Computed values

Formula & Space group & Theory & Volume per atom [Å³ per atom] \\
\hline
HgZnSSe & P3m1 & Stillinger-Weber (force field) & 23.8 \\
ordered HgS$_{0.5}$Se$_{0.5}$ & Cm, #8 & DFT-PBEsol & 27.2 \\
ZnCdSeS & I2$_1$2$_1$2$_1$, #24 & PET-OMat-S (machine-learned potential) & 24.8 \\
Sn$_2$Ge$_3$Se$_2$Te$_3$ & Cm, #8 & DFT-PBEsol & 26.6 \\